DFT results

Within r2SCAN, Sc₂FeZn (P4/mmm) is found to have an average QTAIM charge of Sc of 1.40 e, an average QTAIM charge of Fe of -1.52 e and an average QTAIM charge of Zn of -1.28 e.
C₁₃H₁₈N₂O₆ (P1̄) was studied in r²SCAN+rVV10, where its average QTAIM charge of C equals 0.45 e, its average QTAIM charge of H equals 0.24 e, its average QTAIM charge of O equals -1.26 e and its average QTAIM charge of N equals -1.32 e.
TlCuPaSe₄ (P2₁/m) was studied in r²SCAN+rVV10, where its average QTAIM charge of Tl equals 0.62 e, its average QTAIM charge of Cu equals 0.36 e, its average QTAIM charge of Pa equals 2.11 e and its average QTAIM charge of Se equals -0.77 e.
C12H13ClN2OS (P-1) was studied in r²SCAN+rVV10, where its average QTAIM charge of C equals 0.24 e, its average QTAIM charge of H equals 0.09 e, its average QTAIM charge of O equals -1.21 e, its average QTAIM charge of N equals -1.27 e, its average QTAIM charge of S equals -0.05 e and its average QTAIM charge of Cl equals -0.24 e.
LaAu₂Al₅ (Immm) was studied in r2SCAN, where its average QTAIM charge of La equals 1.53 e, its average QTAIM charge of Au equals -3.42 e and its average QTAIM charge of Al equals 1.06 e.
Within r²SCAN+rVV10, KNbOI₄ (C2) is found to have an average QTAIM charge of K of 0.82 e, an average QTAIM charge of Nb of 2.19 e, an average QTAIM charge of O of -1.04 e and an average QTAIM charge of I of -0.49 e.
CaMn6Ge6 (Immm) was studied in r2SCAN, where its average QTAIM charge of Ca equals 1.33 e, its average QTAIM charge of Mn equals 0.42 e and its average QTAIM charge of Ge equals -0.64 e.
BaCuZn (P-6m2) was studied in r2SCAN, where its average QTAIM charge of Ba equals 1.15 e, its average QTAIM charge of Cu equals -0.69 e and its average QTAIM charge of Zn equals -0.46 e.
Within r2SCAN, YCoSi₂ (Cmcm) is found to have an average QTAIM charge of Y of 1.70 e, an average QTAIM charge of Co of -1.04 e and an average QTAIM charge of Si of -0.33 e.
Within r2SCAN, La₂IrPdP₂ (P6̄m2) is found to have an average QTAIM charge of La of 1.65 e, an average QTAIM charge of Ir of -0.98 e, an average QTAIM charge of Pd of -0.59 e and an average QTAIM charge of P of -0.86 e.
Within r2SCAN, K2LuIO6 (Fm-3m) is found to have an average QTAIM charge of K of 0.84 e, an average QTAIM charge of Lu of 2.26 e, an average QTAIM charge of I of 3.73 e and an average QTAIM charge of O of -1.28 e.
perovskite KCoF3 (Pm-3m) was studied in r²SCAN+U, where its average QTAIM charge of K equals 0.90 e, its average QTAIM charge of Co equals 1.54 e and its average QTAIM charge of F equals -0.81 e.
Sr₂AuZn₇ (P4̄m2) was studied in r2SCAN, where its average QTAIM charge of Sr equals 1.40 e, its average QTAIM charge of Au equals -0.99 e and its average QTAIM charge of Zn equals -0.26 e.
CaY₂Pd (P4/mmm) was studied in r2SCAN, where its average QTAIM charge of Ca equals 1.08 e, its average QTAIM charge of Y equals 0.63 e and its average QTAIM charge of Pd equals -2.33 e.
L12 TiAl₃ (Pm3̄m) was studied in r2SCAN, where its average QTAIM charge of Ti equals 0.87 e and its average QTAIM charge of Al equals -0.29 e.
Rb₃Y₃NpO₈ (R3̄m) was studied in r²SCAN+U, where its average QTAIM charge of Rb equals 0.83 e, its average QTAIM charge of Y equals 2.19 e, its average QTAIM charge of Np equals 2.39 e and its average QTAIM charge of O equals -1.43 e.